Zr–O bond cleavage in Zr(OH)3-OZr(OH)3 (a cluster model of ZrO2) by HBr in aqueous solution (3 extra explicit H2O, [preassociated etchant] = 1 M, via initial coordination of the entering group to the metal) was studied in r2SCAN-D4/SMD//B3LYP-D4 (remark: this method missed its lab check; the change with temperature is unreliable; the metal has fewer neighbors than in many solids, so may react far more easily than its film; the metal may hold too few waters; ωB97M-V's barriers on metals are below measured ones; forms with a further bridge, which can be much lower, were left out), where its log10 of the Eyring rate per bond in s⁻¹ (80 °C, 1 mol/L of preassociated etchant) equals 6.0. Within PBEsol, tungsten atoms randomly occupying aluminum lattice sites in ruthenium aluminide in #221 (2.8 defects per 100 lattice sites, i.e. 6% of the Al sublattice) is found to have a typical distance from W to the nearest W of 4.72 Å, a typical distance from W to the nearest Al of 2.97 Å, a typical distance from W to the nearest Ru of 2.57 Å, a typical distance from Al to the nearest Al of 2.96 Å, a typical distance from Al to the nearest Ru of 2.57 Å and a typical distance from Ru to the nearest Ru of 2.97 Å. Within ωB97X-D3(BJ), gaseous HfMe2 (name: dimethylhafnium) is found to have a Hirshfeld charge on the Hf atom of 0.44 e and a Hirshfeld charge on each methyl ligand of -0.22 e. Within scalar-relativistic r2SCAN, an isolated system of one neutral yttrium atom and one neutral tin atom (lowest-lying state found, measured from the free-atom dissociation limit) (remark: not checked against measurements) is found to have an interaction energy (0.7 Å apart) of 978.5 eV, an interaction energy (0.8 Å apart) of 586.4 eV, an interaction energy (0.9 Å apart) of 362.3 eV, an interaction energy (1 Å apart) of 233.3 eV, an interaction energy (1.1 Å apart) of 155.3 eV and an interaction energy (1.2 Å apart) of 105.3 eV. Within HSE06 + Boltzmann transport with a constant relaxation time, rocksalt yttrium monoselenide (r2SCAN-relaxed structure) (remark: the same calculation in r2SCAN missed its lab check on Hall coefficients for a constant mean free path; the lattice has imaginary phonons at 295 K in one or more functionals) is found to have an ordinary weak-field Hall coefficient at 295 K (negative if electron-like) of -2.39 ×10⁻¹⁰ m³/C. w-BeO:Mg with Mg at 41.7% of cation sites (no applied stress, one SQS realization with cell contents Be28Mg20O48) was studied in HSE06 (remark: not checked against measurements), where its electromechanical coupling kt² equals 18.7 %. The etch step (*Ge)2(*GeH)SiF + HF(g) + H2O(g) → (*Ge)2SiF2 + *GeH2 + H2O(g) (HF breaking the Si-Ge dimer bond, with H2O as the proton's relay) on Si0.5Ge0.5(100)-(2×1) with its dimer atoms each bearing one H (initial Si site coordination: 1 F at 1.61 Å + 3 Ge at 2.38/2.39/2.45 Å, A_cell = 1.22 nm²) was studied in rev-vdW-DF2//r2SCAN+rVV10 (remark: not checked against measurements; one random arrangement of the alloy), where its co-adsorption energy of both molecules before reaction (negative if bound) equals -0.80 eV, its reaction energy (from the separated reactants to the separated products) equals -1.29 eV, its reaction energy (from the separated reactants to the adsorbed products, before desorption) equals -1.47 eV and its desorption energy of the gaseous product equals 0.18 eV. Within r2SCAN, w-GaN with 18.8% Ge and 6.25% compensating vacancies on the cation sublattice (no applied stress, one SQS realization with cell contents Ga36Ge9N48) (remark: not checked against measurements) is found to have a lattice constant a of 3.175 Å and a lattice constant c of 5.171 Å. Within r2SCAN ΔSCF on r2SCAN+rVV10 geometries, a Br atom (bonded to Hf of the surface; accepting an H bond from N, accepting 2 H bonds from O) of reacted HBr (split into Br (on Hf) and H (on O)) on aminated m-HfO2(001) surface with bridging NH2 and bridging OH coverages of 3.8 and 3.8 nm⁻², respectively (at a coverage of 0.95/nm²) (remark: not checked against measurements; the surface is metastable, as it has a lower form; other products may be lower) is found to have a core-level Br 3d5/2 binding-energy shift (relative to Br bonded to H in gaseous HBr) of -4.52 eV, an initial-state part of the Br 3d5/2 shift (relative to Br bonded to H in gaseous HBr) of -2.21 eV and a final-state (screening) part of the Br 3d5/2 shift (relative to Br bonded to H in gaseous HBr) of -2.31 eV. an unsupported orthorhombic TiO2(110) film (α-PbO2 type, Pbcn, 3 cation layers) (indices defined for lattice constants 4.5, 5.5, 4.9 Å, nothing adsorbed) was studied in one-shot HSE06 on r2SCAN+rVV10 orbitals and geometries (remark: this method missed its lab check; the k-mesh can miss a band edge), where its ionisation energy (from the bulk band edge, mean of both faces) equals 8.17 eV. An In atom (bonded to 4 O; to 5 O without the defect; 1.98 Å from the defect) at an O vacancy (charge 0; the missing O was bonded to 3 In; nearest metals In at 1.8 Å, In at 2.0 Å, In at 2.0 Å, Ga at 3.2 Å and In at 3.6 Å) in non-crystalline In-Ga oxide of metal composition In:Ga = 1:1 was studied in r2SCAN (remark: not checked against measurements; a learned potential made the glass; with the core hole its sign may differ), where its initial-state In 1s binding-energy shift (relative to its element's mean in the defect-free film) equals 0.51 eV and its initial-state In 1s binding-energy shift (relative to the same atom without the defect) equals 0.50 eV. A free-standing 1.15 nm thick (100) film of ZrN in Fm-3m (5 atomic layers, 300 K, current along [011]) was studied in PBEsol + non-self-consistent spin-orbit coupling on rescaled r2SCAN geometries (remark: not checked against measurements), where its ballistic conductance per width equals 15.1 G₀/nm, its ballistic conductance per cross-sectional area equals 1.03 ×10¹⁵ S/m², its ratio to the bulk's ballistic conductance per area equals 0.902 and its ratio to the bulk's conductivity (at the same constant relaxation time) equals 0.798. An Al-for-Sn substitution (Al_{Sn}) in rutile tin dioxide (charge +1, spin 1, about C1 symmetry, nucleus: Sn with 6 O at 2.02 to 2.24 Å, 2.24 Å from the atom with the most spin) was studied in PBEsol on HSE06 geometries (remark: not a gapped ground state in this method), where its net spin on the atom (in its Voronoi cell) equals -0.005 electrons. Within ωB97M-V//ωB97X-D3(BJ), gas-phase elimination of an atomic fluorine anion from MnOF⁻ to leave MnO (remark: not checked against measurements) is found to have a dissociation energy at 0 K of 3.86 eV. Within r2SCAN-D4//ωB97X-D3(BJ), the gas-phase dissociative electron attachment e⁻ + RuOCl2 → RuOCl⁻ + Cl (remark: not checked against measurements; a ground state's spin is unsure) is found to have a thermochemical threshold energy at 0 K of 1.29 eV. Within scalar-relativistic LDA, an isolated system of one neutral beryllium atom and one neutral mercury atom (CM-frame energies, classical scattering off the repulsive wall of the lowest electronic state found) (remark: not checked against measurements) is found to have a momentum-transfer cross section (at 100 eV) of 2.60 Å², a momentum-transfer cross section (at 300 eV) of 1.46 Å², a momentum-transfer cross section (at 1000 eV) of 0.669 Å² and a momentum-transfer cross section (at 3000 eV) of 0.294 Å². A C atom (in C2H4O2; bonded to 2 O and C, and to C of the surface) of reacted acetic acid (turned into C3H7O2 (with CH3 from the slab, on Si)) on α-cristobalite SiO2(101) slab terminated by 2.4 Me3SiO and 2.4 OH groups per nm² of surface (at a coverage of 0.61/nm²) was studied in r2SCAN ΔSCF on r2SCAN+rVV10 geometries (remark: its lab check passed, but had no case like this; one of several forms of this termination; other products may be lower), where its core-level C 1s binding energy (from the vacuum level of the adsorbate-free surface, calibrated to one measured line) equals 293.07 eV. Within transition-state theory on r2SCAN+rVV10, the reaction C (second layer) + Si (top layer) → C (top layer) + Si (second layer) (direct exchange between the top two layers; the two bonded atoms swap places directly, with no adatom or vacancy to help) on Si(001)-2x1:H (cell cross-section 2.36 nm² parallel to the surface) (remark: not checked against measurements; a spin crossing wasn't calculated; a structure isn't fully relaxed; its electronic state is in doubt) is found to have a log10 of the rate constant of crossing the barrier in s⁻¹ (400 °C) of -9.1, a log10 of the rate constant of crossing the barrier in s⁻¹ (600 °C) of -3.8, a log10 of the rate constant of crossing the barrier in s⁻¹ (800 °C) of -0.6 and a log10 of the rate constant of crossing the barrier in s⁻¹ (1000 °C) of 1.7. an atomic Ti adlayer on Si-terminated C49-TiSi2(021) (a < c < b) (1.36 nm² of surface per periodic cell) was studied in optB88-vdW//rev-vdW-DF2 (remark: not checked against measurements; lies above a mixture of thinner and denser layers in rev-vdW-DF2; the program warned about an electronic state), where its mean formation energy per adsorbate (11.1 per nm², against Ti(s)) equals -0.02 eV, its mean formation energy per adsorbate (12.5 per nm², against Ti(s)) equals -0.01 eV and its mean formation energy per adsorbate (14.7 per nm², against Ti(s)) equals -0.04 eV. Within ωB97M-V//ωB97X-D3(BJ), the ScF + F⁻ channel of DEA to gaseous ScF2 (remark: not checked against measurements; spin-contaminated) is found to have a thermochemical threshold energy at 0 K of 3.04 eV. Within rev-vdW-DF2, gaseous Ir(C15H23Si2)(cod) (C15H23Si2 has SMILES C[Si](C)(C)c1cc([Si](C)(C)C)[c-]2ccccc12) (from the crystal with space group P21/c, 4 formula units per primitive cell, hypothetical packing copied from the Co analogue) is found to have a dipole moment of 0.24 D and a mean Ir-C bond length of 2.209 Å. the gas-phase ion-pair formation e⁻ + VO2Br → VOBr⁺ + O⁻ + e⁻ was studied in PBE0-D3(BJ)//ωB97X-D3(BJ) (remark: not checked against measurements), where its thermochemical threshold energy at 0 K equals 12.38 eV. a 6-atom Ni cluster on monolayer 1T-HfS2 (unreacted with the surface) was studied in rev-vdW-DF2 (remark: the same calculation in r2SCAN+rVV10 missed its lab check; a larger cell may hold a lower, longer shape; rests on an intact structure that is metastable against reacting with the surface; the flat form isn't level), where its energy of the heaped or upright form less the flat-lying form equals 0.71 eV. Interstitial O (O_{i}) diffusion in Ru2Al3 intermetallic in #139 (along the fastest diffusion direction, in the (001) plane) was studied in r2SCAN + harmonic transition-state theory (remark: not checked against measurements), where its log10 of the diffusivity in m²/s (100 °C) equals -11.1, its log10 of the diffusivity in m²/s (400 °C) equals -9.0, its log10 of the diffusivity in m²/s (800 °C) equals -8.1, its activation energy of diffusion (Arrhenius slope at 400 °C) equals 0.34 eV and its log10 of the diffusion prefactor D0 in m²/s (400 °C) equals -6.5.